Simulation summary

Calculations on cubic PtP2 in No. 205 (in the unit cell of PtAs2) with PBEsol yield a mean nearest-neighbor separation of 2.349 Å and a P-site bond length averaged over the 4 nearest neighbours of 2.452 Å.